- monoclinic C₇H₂₀Cl₃CoN₄O₅ (space group Pc, No. 7): r2SCAN+rVV10 minimum H–O interatomic distance 0.97 Å, minimum N–H interatomic distance 1.02 Å, minimum H–C interatomic distance 1.09 Å, minimum O–Cl interatomic distance 1.44 Å, minimum N–Co interatomic distance 1.96 Å, minimum Co–Cl interatomic distance 2.26 Å
- tetragonal Rb₂PtI₄ (space group I4/mmm, No. 139): r2SCAN+rVV10 shifted to the HSE06 gap ordinary-ray index of refraction at a wavelength of 589 nm 2.12, c-axis refractive index at 589 nm 1.77
- monoclinic CrRhTe₄ (space group P2/m, No. 10): r2SCAN+rVV10 stiffness matrix element C44 19.2 GPa, stiffness matrix element C55 17.8 GPa, stiffness matrix element C66 16.3 GPa, stiffness matrix element C15 0.0 GPa, stiffness matrix element C25 8.3 GPa, stiffness matrix element C35 -10.1 GPa
- monoclinic PdAu₂Bi₂Sb₂ (space group C2/m, No. 12): HSE06 hybrid DFT calculated bandgap energy 0.00 eV
- CaLaCu2 (space group P63/mmc): r2SCAN meta-GGA 450 nm reflectance 45 %, 550 nm reflectance 50 %, 633 nm reflectance 59 %, 650 nm reflectance 60 %
- hexagonal Ba₃Fe₃Se₇ (space group P6₃mc, No. 186): r2SCAN+rVV10 mean Bader basin volume V_Bader of Ba 27.7 Å^3, mean Bader basin volume V_Bader of Fe 12.6 Å^3, mean Bader basin volume V_Bader of Se 36.1 Å^3
- monoclinic C₁₃H₁₁N (space group P2₁, No. 4): r2SCAN + spin-orbit coupling magnitude of the valence-band spin splitting 0.00 meV, spin splitting of the conduction band 0.00 meV
- V2Rh9Ir (space group P4/mmm): r2SCAN meta-GGA shortest Rh–Rh distance 2.66 Å, minimum V–Rh interatomic distance 2.66 Å, minimum Rh–Ir interatomic distance 2.68 Å
- triclinic Rb₅Ni₂O₄ (space group P1̄, No. 2): r2SCAN meta-GGA formation energy per atom -1.18 eV/atom
- TiNbRhAu (space group P4mm): r2SCAN meta-GGA Vzz at the Ti nucleus 0.58 ×10²¹ V/m², quadrupole asymmetry parameter for titanium 0.00, unsigned quadrupole coupling constant (QCC) of Ti 3.44 MHz, highest NQR transition frequency for Ti 0.738 MHz, Vzz at the Nb nucleus 0.84 ×10²¹ V/m², quadrupole asymmetry parameter for niobium 0.00
- tetragonal ScNiAlN (space group P4/nmm, No. 129): r2SCAN meta-GGA occupation n_2p per N atom 4.3, nitrogen 2p band centre (filled states only, Fermi level at zero) -4.72 eV
- La2CuGe3 (space group Pmm2): r2SCAN meta-GGA minimum Cu–Ge interatomic distance 2.37 Å, shortest Ge–Ge distance 2.49 Å, minimum La–Ge interatomic distance 3.20 Å, minimum La–Cu interatomic distance 3.24 Å
- tetragonal CaCu₂Ga₂ (space group I4/mmm, No. 139): r2SCAN meta-GGA plasma frequency 6.46 eV, root mean square (RMS) electron velocity on the Fermi surface 7.84 ×10⁵ m/s, ρλ 9.84 ×10⁻¹⁶ Ω m², ωp,min 6.31 eV, largest principal plasma frequency 6.74 eV, resistivity × MFP along the best axis 9.69 ×10⁻¹⁶ Ω m²
- AgGa4Te7 (space group Pmn21): r2SCAN+rVV10 occupied Te 5s band center relative to the valence band maximum -10.92 eV, occupation n_5p per Te atom 4.2, occupied Te 5p band center relative to the valence band maximum -2.40 eV
- La2MgInN (space group P4/mmm): r2SCAN meta-GGA unscreened free-carrier plasma energy ħω_p 2.15 eV, minimum unscreened plasma energy over polarizations 2.07 eV, lowest-energy plasmon 10.20 eV, total solar absorptance of an opaque surface 50 %, VLT (10 nm film) 28 %, width of the hyperbolic frequency range 0.00 eV
- tetragonal BaAgS₂ (space group P4/mmm, No. 123): r2SCAN+rVV10 Re(ε) at 633 nm -1.0, ε2 at 633 nm 2.4